| Formula | System | Functional | Remark | Result |
|---|---|---|---|---|
| SiO2 over Si3N4 | mean line of the regular Si atoms inside the amorphous Si3N4 in a stack | PBEsol ΔSCF on HSE06 geometries | one small model of the interface | binding energy (BE) of silicon 2p electrons referred to the top of the valence band of amorphous Si3N4, calibrated using one measured line 101.09 eV |
| adsorbed layer of N,N'-dimethylacetamidinate (Me-amd) ligands on ruthenium (10-11) | 0.93 nm² cell, Me-amd: N,N'-dimethylacetamidinate | rev-vdW-DF2 | a forced packing, past saturation | surface work function at 4.3 adsorbates/nm² 2.28 eV; q_Bader per adsorbate (average, 4.3 nm⁻²) -0.51 e |
| Si0.5Ge0.5(100)-(2×1) slab with one Cl adsorbed on each atom of the surface dimers | reaction Ge2H6 → GeH2(GeH3)* + H*, 1.22 nm² cell, gas at 10 Pa | transition-state theory on HSE06-D3(BJ)//r²SCAN+rVV10 | r2SCAN+rVV10 missed its lab check on sticking probabilities; a lower, reacted state exists; one random arrangement of the alloy; the product can fall back, so it assumes a further step that takes 1 s; with estimated vibrations | log10 of the net rate per site in s⁻¹ at 150 °C, ignoring competing reactions -16.0; log10 of the net rate per site in s⁻¹ at 250 °C, ignoring competing reactions -13.5; log10 of the net rate per site in s⁻¹ at 350 °C, ignoring competing reactions -13.3; log10 of the net rate per site in s⁻¹ at 450 °C, ignoring competing reactions -13.2 |
| the gas-phase dissociative electron attachment e⁻ + B(O)H → BO⁻ + H | - | ωB97M-V//ωB97X-D3(BJ) | not checked against measurements | 0 K thermochemical threshold energy 2.19 eV |
| gas-phase dissociation TiCp(OH)3⁻ → Ti(OH)3⁻ + Cp | - | ωB97M-V//ωB97X-D3(BJ) | not checked against measurements | dissociation energy D_0 3.32 eV |
| a-HfO2 with an OH site density of 6.7 sites/nm² | reaction O-H* + Hf(OtBu)4 → O-Hf(OtBu)3* + tBuOH (Hf(OtBu)4 = tetrakis(tert-butoxo)hafnium) at a full inhibitor layer of bis(dimethylamino)dimethylsilane (bound by SiMe2(NMe2)2 + H* → SiC4H12N* + C2H7N; 1.7 per nm²), 1.19 nm² cell, gas at 10 Pa | transition-state theory on HSE06-D3(BJ)//r²SCAN+rVV10 | not checked against measurements; a higher saddle may lie on the way; a surface atom is drawn up, over an unknown barrier; an unconfirmed saddle; crowded by its periodic images; one patch of a glass that a learned potential made; with estimated vibrations | Arrhenius activation energy of the reaction from the adsorbed state at 250 °C 1.73 eV; log10(k/s⁻¹) from the adsorbed state at 250 °C -3.9 |
| isolated neutral P–Sr diatomic system | lowest electronic state found, head-on collision, by centre-of-mass energy | scalar-relativistic LDA | not checked against measurements | classical turning point at 1000 eV 0.522 Å; classical turning point at 3000 eV 0.3453 Å |
| gaseous GeH3(NEtMe) | name: (ethylmethylamino)germane | ωB97X-D3(BJ) | - | largest angle subtended at Ge by H and N 112 deg |